Formula & Case & Functional & d(Al–O) at the TS (bond formed) [Å] & d(C–Zn) at the TS (bond formed) [Å] & d(Al–C) at the TS (bond cleaved) [Å] & Lower bound on the magnitude of the imaginary frequency at the transition state [cm⁻¹] \\
\hline
bare wurtzite ZnO(10-10) & reaction AlMe2(OiPr) → AlMe(OiPr)* + Me* (dissociative adsorption), 1.34 nm² cell & r2SCAN+rVV10 & 1.73 & 2.00 & 2.77 & 58 \\